First-principles data

We ran DFT (PBE) on the neutral point defect v<sub>Nb</sub> (site 1 of 3) in hexagonal AlNb<sub>6</sub>SiC<sub>4</sub> (space group P-6m2) (48-atom simulation cell) and found that its density of states within about 0.4 eV of the Fermi level is 0.386 states/eV per atom.
We ran WC on HfScB4 (space group Immm) and found that its density of states within about 0.4 eV of the Fermi level is 0.195 states/eV per atom.
When the neutral point defect v<sub>La</sub> in hexagonal ZnPd<sub>2</sub>La (space group P6<sub>3</sub>/mmc) (32-atom simulation cell) is calculated with DFT (PBEsol), the density of states within about 0.4 eV of the Fermi level is 0.458 states/eV per atom.
We ran LDA+U on trigonal CoMnBa<sub>2</sub>O<sub>6</sub> (space group P-3m1) and found that its density of states within about 0.4 eV of the Fermi level is 0.416 states/eV per atom, its spin polarisation near the Fermi level is -60.14 % and its largest spin moment on one atom is 2.931 μB.
When Co4PdPtNi8 (space group P2/m) is calculated with DFT (r2SCAN), the density of states within about 0.4 eV of the Fermi level is 1.115 states/eV per atom, the spin polarisation near the Fermi level is -72.60 % and the largest spin moment on one atom is 2.004 μB.
When monoclinic Al<sub>2</sub>GaAs<sub>3</sub> (space group C2/m) is calculated with DFT (PBEsol), the density of states within about 0.4 eV of the Fermi level is 0.436 states/eV per atom.
When the neutral point defect v<sub>W</sub> in rhombohedral WNbS<sub>4</sub> (space group R3m) (24-atom simulation cell) is calculated with GFN1-xTB (tight binding), the density of states within about 0.4 eV of the Fermi level is 0.717 states/eV per atom.
We ran DFT (PBE) on the neutral point defect Cu<sub>Se</sub> in tetragonal CuZr<sub>2</sub>Se<sub>4</sub> (space group I4<sub>1</sub>/amd) (28-atom simulation cell) and found that its density of states within about 0.4 eV of the Fermi level is 0.429 states/eV per atom.